Simulation summary

sodium dysprosium yttrium sulfide Na₃DyY₂S₆ (space group C2/m)
functional: r2SCAN
electrons per atom (filled shells, Dy 5d): 1.8
electrons per atom (filled shells, Y 4d): 1.7
electrons per atom (filled shells, S 3p): 4.9
band centre from the valence band top (filled shells, S 3p): -1.52 eV

CsLiN2H4S2O6 (space group P-1)
functional: r2SCAN
electrons per atom (filled shells, S 3p): 1.3
band centre from the valence band top (filled shells, S 3p): -6.21 eV
electrons per atom (filled shells, O 2p): 4.9
band centre from the valence band top (filled shells, O 2p): -2.64 eV